formula, symmetry, system, method, volume [Å³ per atom]
Al2NiPt, I-4m2, -, r2SCAN+rVV10, 13.1
AlHNaP, P63mc, at 2.5 GPa, MACE-MPA-0 (machine-learned potential), 16.1
germanium ditelluride, Pbcn, -, DFT-LDA, 28.0
Rb3Se6Si2Tl, P1, -, DFT (PBEsol), 31.9